When an H atom (neighbours Zn at 1.68 Å (which has 3 O), In at 1.90 Å (5 O); nearest O at 2.69 and 2.79 Å) at interstitial H (charge -1; as H on metal; nearest metals Zn at 1.7 Å, In at 1.9 Å, In at 3.4 Å, Zn at 3.5 Å and Ga at 3.5 Å) in low-density amorphous structure of InGaZnO4 at 4.75 grams per cubic centimetre is calculated with r2SCAN meta-GGA (remark: such values missed their lab check, which had only other elements; a learned potential made the glass; usually not the lowest form at this charge; includes a lasting rearrangement of the glass), the quadrupolar coupling C_Q(²H) is 0.055 MHz and the electric field gradient asymmetry parameter is 0.48.
When a C atom (bonded to H and 2 C, and to 2 W of the surface; one of 2 alike) of intact adsorbed (2,4-dimethylpentadienyl)(ethylcyclopentadienyl)ruthenium on bare W(110) surface (coverage = 0.88/nm2) is calculated with PBEsol ΔSCF on r²SCAN+rVV10 geometries (remark: not checked against measurements; partly dissociated, with a bond stretched by over 18%), the core-level C 1s binding-energy shift (relative to C bonded to H, 2 C and Ru in gaseous Ru(EtCp)(dmpd), 1.43, 1.43 and 2.19 Å from its heavy neighbours, after adding the adsorbate-free surface's work function) is -0.55 eV.
We ran PBEsol ΔSCF on r²SCAN+rVV10 geometries on an N atom (bonded to N, and to Ru of the surface) of intact adsorbed N2 on bare Ru(0001) surface (coverage = 0.99/nm2) and found that its N 1s binding energy (referenced to the Fermi level, calibrated to one measured line) is 400.29 eV.
We ran HSE06 on r²SCAN geometries on an O atom (bonded to 3 Ga; 2.33 Å from the defect) at an O vacancy holding two H (charge 0; as two H on metals; the missing O was bonded to 4 Ga; nearest metals Ga at 1.8 Å, Ga at 2.1 Å, Ga at 2.2 Å, Ga at 2.3 Å and Ga at 3.2 Å) in amorphous Ga2O3 (remark: such values missed their lab check; a learned potential made the glass) and found that its ¹⁷O QCC (C_Q) is 4.47 MHz.